Computed values

Crystal, Case, Theory, Total hafnium spin population [electrons], Total oxygen spin population [electrons], Total strontium spin population [electrons], Total tantalum spin population [electrons]
m-HfO2, "tantalum-strontium pair (Ta_Hf–Sr_Hf), 0 charge state, S = 1/2, symmetry close to C1", DD-PBE0 on HSE06 geometries, -0.03, 1.01, 0.02, 0.00